DFT results

AlB2-type scandium diboride (P6/mmm), at 3 GPa by PBEsol => basal-plane resistivity scaling figure of merit (ρ0λ) 9.027 10⁻¹⁶ Ω m², out-of-plane (c-axis) ρλ product 10.89 10⁻¹⁶ Ω m²
NiCuAl (P3m1) by PBE => basal-plane resistivity scaling figure of merit (ρ0λ) 9.307 10⁻¹⁶ Ω m², out-of-plane (c-axis) ρλ product 8.461 10⁻¹⁶ Ω m²
4H-Ag (P63/mmc), -1.5% biaxial strain in the (0001) plane by PBEsol => basal-plane resistivity scaling figure of merit (ρ0λ) 8.062 10⁻¹⁶ Ω m², out-of-plane (c-axis) ρλ product 8.707 10⁻¹⁶ Ω m², mean in-plane stress (negative in compression) -3.876 GPa
tetragonal diplatinum silicide by r2SCAN => basal-plane resistivity scaling figure of merit (ρ0λ) 17.28 10⁻¹⁶ Ω m², out-of-plane (c-axis) ρλ product 6.435 10⁻¹⁶ Ω m²